First-principles data

compound, space group, functional, result
C2H8Co2O8P2, P21/c, r²SCAN+rVV10, elastic constant (C11) 123 GPa; elastic constant (C12) 30.1 GPa; elastic constant (C13) 37.9 GPa; elastic constant (C22) 107 GPa; elastic constant (C23) 25.2 GPa; elastic constant (C33) 117 GPa
RuRh2PtGa4, R-3m, DFT-r2SCAN, absorption of a small sphere in water (400 to 700 nm) 16 μm²/μm³; absorption of a small sphere in water (700 to 1350 nm) 6.1 μm²/μm³
NiAmAtO6, P312, DFT-HSE06, calculated least direct gap 0.72 eV
La3RhGa3, C2/m, DFT-r2SCAN, formation energy -0.74 eV per atom